When solid La(thd)3(C7H10N2) (C7H10N2 has SMILES CN(C)c1ccncc1) (molecular crystal, space group P21, 2 formula units per primitive cell, hypothetical packing copied from the Sm analogue) is calculated with rev-vdW-DF2, the ⟨La–O⟩ is 2.436 Å, the ⟨La–N⟩ is 2.673 Å, the shortest intermolecular carbon–hydrogen contact distance is 2.68 Å, the shortest H···H contact between neighboring molecules is 2.12 Å, the shortest C···C contact between neighboring molecules is 3.38 Å and the shortest intermolecular lanthanum–carbon contact distance is 4.29 Å.